Calculated properties

gadolinium orthogallate in R-3c by r2SCAN → net magnetic moment μ 0.00 μB per atom
Si2Te3 in P-31m by r2SCAN+rVV10 → DOS at the Fermi level 0.41 per eV per atom
C9H14EuN3O10S3 in P-1 by r2SCAN+rVV10 → formation energy from the elements -0.76 eV per atom
Sr2CeTcO6 in P2_1/c by r2SCAN shifted to the HSE06 gap → calculated energy difference ΔE (absorption onset minus band gap) 0.37 eV, photon energy at which the direct absorption coefficient reaches 10 μm⁻¹ 3.16 eV, coefficient of direct absorption for 589 nm light 0.00 per μm, ideal PCE at 0.5 μm absorber thickness (direct transitions only) 6.0 %
KScIn2Br6 in R-3 by r2SCAN+rVV10 → formation energy from the elements -1.45 eV per atom
Ni3Ga in Pm-3m by r2SCAN → 3d orbital population per Ni atom (occupied states) 8.8, DOS-weighted average of E − EF over occupied Ni 3d states -1.98 eV, 4s orbital population per Ga atom (occupied states) 1.3, DOS-weighted average of E − EF over occupied Ga 4s states -7.45 eV, 4p orbital population per Ga atom (occupied states) 2.5, DOS-weighted average of E − EF over occupied Ga 4p states -4.36 eV
SrCu(OH)4·H2O in P2/c by r2SCAN+U → θCW -2.8 K
ordered Sr0.5Ca0.5RhGe in P4mm by r2SCAN → interband ε2 at 0.5 eV 20, interband ε2 at 0.75 eV 20, interband ε2 at 1 eV 20, interband ε2 at 1.25 eV 17, interband ε2 at 1.5 eV 15, interband ε2 at 2 eV 17
Mn3Ru4Al in Pmmm by r2SCAN → average interband contribution to Im(ε) in the 800–2500 nm range 53
Cs2Ce2VSe6 in C2/m by r2SCAN+rVV10 → electron DOS mass mde 21 mₑ, 300 K effective density of conduction-band states NC 2.4e+21 cm⁻³, splitting between the lowest CB and the next like-spin CB 0.00 eV, absolute energy difference between the majority- and minority-spin conduction band edges 0.34 eV, mh* 26 mₑ, DOS effective mass m*_DOS (holes) 13 mₑ
Ba2RuCuN in P4/mmm by r2SCAN+rVV10 → mean atoms-in-molecules (AIM) basin volume for Ba 26.6 Å^3, mean atoms-in-molecules (AIM) basin volume for Ru 26.2 Å^3, mean atoms-in-molecules (AIM) basin volume for Cu 29.4 Å^3, mean atoms-in-molecules (AIM) basin volume for N 12.8 Å^3
Y2MoO6 in P4_2/mnm by r2SCAN → mean atoms-in-molecules (AIM) basin volume for Y 12.6 Å^3, mean atoms-in-molecules (AIM) basin volume for Mo 8.5 Å^3, mean atoms-in-molecules (AIM) basin volume for O 14.6 Å^3